Task: estimate the r2SCAN+rVV10 result for C10H4CuN5O2 (P-1).
Answer: number of electrons in occupied 2p states per N atom 3.6, occupied N 2p band centre relative to the VBM -5.40 eV, number of electrons in occupied 1s states per H atom 0.6 and occupied H 1s band centre relative to the VBM -6.62 eV

Q: What does r2SCAN give for Pd2CuSe2 (Ibam, #72)?
A: The L* is 74, the a* value is 3, the CIELAB b* (+ yellow, − blue) is 5 and the C* (CIELAB color) is 6.

Task: estimate the r2SCAN result for InZn4Y5 (P4/mmm, #123) (remark: metallic, and in good metals electrons carry most of the heat).
Answer: bulk/shear modulus ratio 1.68, vl 4.48 km/s, vt 2.58 km/s, mean sound speed 2.86 km/s, ΘD 298 K and glass limit of κ_lat 0.66 W/m·K

Q: What does r2SCAN give for IrCa2Si2 (C2/m, #12)?
A: The atomic volume is 20.5 Å^3/atom.

Task: estimate the r2SCAN+U shifted to the HSE06 gap result for MnP2O7 (P21/c).
Answer: index of refraction at 7° to the a-axis for a wavelength of 589 nm 1.94, index of refraction along b at a wavelength of 589 nm 2.04 and index of refraction at 589 nm almost perpendicular to the ab-plane 2.10

Q: What does r2SCAN give for Pd2SrBaAs4 (Amm2, #38)?
A: The average net Bader charge per Ba atom is 1.30 e, the average net Bader charge per Sr atom is 1.45 e, the average net Bader charge per Pd atom is -0.36 e and the average net Bader charge per As atom is -0.51 e.

Q: What does r2SCAN give for Rh3Sr2As2 (C2/m, #12)?
A: The interband ε2 averaged over 800–2500 nm is 25.

Task: estimate the r2SCAN result for Rh6CaSiP3 (P-6m2, #187).
Answer: interband part of Im ε(ω) at a photon energy of 3 eV 16 and interband part of Im ε(ω) at a photon energy of 5 eV 8.8